Formula & Space group & Case & Method & E_vac − E_F [eV] \\
\hline
SrCa₂Zn₂ & Cmmm, No. 65 & (100) slab, thickness t = 6.6 Å & PBEsol+D3(BJ) & 2.74 \\